First-principles data

InZn2La4 in No. 166, (10-11) surface plane, 8.9 Å slab by BEEF-vdW => density of states N(E) averaged over approximately EF ± 0.2 eV 1.087 states/eV per atom
GaZnNi4Hf2, slab model of the (10-10) surface, ca. 10 Å thick by MS-B86bl => density of states N(E) averaged over approximately EF ± 0.2 eV 0.563 states/eV per atom